First-principles data

| crystal | system | theory | remark | initial-state Ga 1s binding-energy shift (relative to its element's mean in the defect-free film) [eV] | initial-state Ga 1s binding-energy shift (relative to the same atom without the defect) [eV] |
|---|---|---|---|---|---|
| underdense amorphous InGaZnO$_4$ of density 4.75 g/cm³ | Ga atom (with a share of the trapped electrons; neighbours O at 1.82, 1.91 and 2.03 Å; nearest metal Zn at 2.49 Å; 2.35 Å from the defect) at an O vacancy (charge 0; the missing O was bonded to 2 Ga and 1 Zn; nearest metals Ga at 2.1 Å, Ga at 2.4 Å, Zn at 2.6 Å, In at 3.6 Å and In at 3.6 Å) | DFT-r2SCAN | not checked against measurements; a learned potential made the glass; with the core hole its sign may differ | 0.47 | 0.21 |